Simulation summary

At the PBE0-D3(BJ)//ωB97X-D3(BJ) level, the ligand-exchange pathway from ZrCl$_4$ + SiH$_2$Cl$_2$ to ZrHCl$_3$ + SiHCl$_3$ in the gas phase (remark: not checked against measurements) shows a reaction enthalpy at 298 K of 106.7 kJ/mol.

According to ωB97M-V//ωB97X-D3(BJ), the gas-phase dissociation WO2(NH2)2⁻ → WO(NH2)2 + O⁻ (remark: not checked against measurements) has a dissociation energy at 0 K of 6.29 eV.

According to ωB97M-V//PBE0-D3(BJ), the gas-phase reaction IrCp(CO)(PF3) → IrCp(PF3) + CO (remark: not checked against measurements) has a bond dissociation enthalpy at 298 K of 279.6 kJ/mol, a Gibbs energy of reaction at 298 K and 1 bar of 230 kJ/mol, a Gibbs energy of reaction at 500 K and 1 bar of 195 kJ/mol and a Gibbs energy of reaction at 700 K and 1 bar of 161 kJ/mol.

At the CCSD(T)//ωB97X-D3(BJ) level, the gas-phase dissociative electron attachment e⁻ + Si(nPr)Cl3 → Si(nPr)Cl2 + Cl⁻ (remark: not checked against measurements) shows a thermochemical threshold energy at 0 K of 1.28 eV.

According to r2SCAN+rVV10, the etch step (*Ge)2GeF2 + HCl(g) → (*Ge)GeClF2 + *GeH (HCl breaking the Ge-Ge back bond; once the site has reacted with 1 HF) on (2×1)-reconstructed Ge(100) surface with each dimer atom capped by a single H (simulation cell of 1.28 nm²) (remark: not checked against measurements) has an adsorption energy before reaction (negative if bound) of -0.31 eV and a reaction energy (from the separated reactants to the product) of -0.24 eV.

According to harmonic transition-state theory on rev-vdW-DF2, the reaction Ti(N(CH3)2)2CpN* → Ti(N(CH3)2)2(Cp)* + N* on N/Ti-terminated TiN(100) (remark: this method missed its lab check on barriers; a much lower path may exist; DFT didn't follow the whole path) has a log10 of the forward rate constant in s⁻¹ (200 °C) of -12.4, a log10 of the forward rate constant in s⁻¹ (300 °C) of -8.0, a log10 of the forward rate constant in s⁻¹ (400 °C) of -4.9 and a log10 of the backward rate constant in s⁻¹ (300 °C, per site at unit coverages) of 4.9.

At the DFT-PBEsol level, wurtzite GaN with Nd on 16.7% of the cation sites (stress-free, one quasi-random Ga40Nd8N48 cell) (remark: the same calculation in r2SCAN+rVV10 missed its lab check) shows an optical permittivity perpendicular to c of 6.65 and an optical permittivity along c of 6.74.

At the DFT (r2SCAN) level, an O atom (neighbours Ga at 1.84 Å (which has 4 O), In at 2.03 Å (5 O), Zn at 2.13 Å (5 O); 2.58 Å from the defect) at interstitial H (charge -1; as H on metal; nearest metals Zn at 1.7 Å, In at 1.8 Å, Ga at 2.8 Å, In at 3.2 Å and Zn at 3.2 Å) in non-crystalline In–Ga–Zn oxide with [In]:[Ga]:[Zn] = 1:3:2 (remark: not checked against measurements; a learned potential made the glass; the structure isn't a minimum in HSE06; usually not the lowest form at this charge; without the cell's charged background, about 0.2 eV higher per unit of positive charge; with the core hole its sign may differ) shows an initial-state O 1s binding-energy shift (relative to its element's mean in the defect-free film) of -0.23 eV and an initial-state O 1s binding-energy shift (relative to the same atom without the defect) of -0.49 eV.

According to ωB97M-V//ωB97X-D3(BJ), gaseous Zn(NEtMe)2 (name: bis(ethylmethylamido)zinc) (remark: the ion is at best metastable) has a Zn 4s share of the extra electron's orbital in the relaxed anion of 46 %, a N 2p share of the extra electron's orbital in the relaxed anion of 15 %, a N 2s share of the extra electron's orbital in the relaxed anion of 5 %, a share of the extra electron's orbital in the relaxed anion that lies outside the free atoms' occupied shells of 28 % and a root-mean-square radius of the extra electron's orbital in the relaxed anion of 2.3 Å.

According to HSE06 ΔSCF on r2SCAN+rVV10 geometries, a C atom (in a molecule with no bond to the surface; bonded to 3 H and C; C-C 1.52 Å) of intact adsorbed (2,4-dimethylpentadienyl)(ethylcyclopentadienyl)ruthenium on amorphous SiO2 with 4.1 OH per nm² (coverage 0.69 per nm²) (remark: its lab check passed, but had no case like this; one small patch, and a learned potential made the glass; the surface is metastable, as it has a lower form) has a core-level C 1s binding energy (from the vacuum level of the adsorbate-free surface, calibrated to one measured line) of 289.84 eV.

According to DD-PBE0 on r2SCAN geometries, an Sn atom dissolved interstitially in amorphous AlN (E$_F$ = E$_g$/2 above the VBM) (remark: not checked against measurements; a learned potential made the glass) has a most stable charge state of 1 e.

At the r2SCAN with HSE06 band edges level, a Ti-for-Nb substitution in ferroelectric LiNbO$_3$ (R3c, rhombohedral) (remark: this method missed its lab check on levels) shows a zero phonon line (electron capture at charge 0) of 3.94 eV, a relaxation energy (electron capture at charge 0) of 1.16 eV, a mean phonon energy (electron capture at charge 0) of 58 meV, a lower bound on the Huang Rhys factor (electron capture at charge 0) of 20.0, a classical barrier to nonradiative capture (electron capture at charge 0) of 1.66 eV and an emission width at 300 K (electron capture at charge 0) of 0.68 eV.